Computed values

## Al$_{3}$NiPtRh (P4mm, No. 99), Al-site Cd (next to 6 Al, 4 Pt and 4 Rh), 1 in 12
PBEsol results
density of states within about 0.4 eV of the Fermi energy: 0.373 states/eV per atom

## GaRu$_{2}$W (110) surface (P4/mmm, No. 123), 6.3 Å film
r2SCAN results
work function Φ: 4.8 eV

## Tl2Cu2ZrS4 (C2/m)
LDA results
theoretical E$_{g}$^dir: 0.275 eV

## Ti$_{2}$HfC$_{3}$ (110) surface (I4/mmm, No. 139), 13.3 Å film
r2SCAN results
mean NN distance: 2.143 Å
slab thickness between the outermost nuclei: 11.28 Å
separation of the closest pair of atoms: 2.081 Å

## Al$_{5}$Fe$_{2}$Ti (100) surface (I4/mmm, No. 139), 5.9 Å film
HSE06 results
theoretical energy band gap: 0.0 eV

## La$_{4}$N$_{2}$O (11$\bar{2}$0) surface (R$\bar{3}$m, No. 166), 5.4 Å film
MACE-MPA-0 (machine-learned potential) results
surface energy γ: 0.8 J/m2

## AlIn$_{3}$As$_{4}$ (11$\bar{2}$0) surface (P3m1, No. 156), 10.5 Å film
LDA results
VBM depth below vacuum: 5.2 eV

## InAl2P2As (I-4m2), (100) surface, 8.0 Å film
BEEF-vdW results
electron affinity: 4.3 eV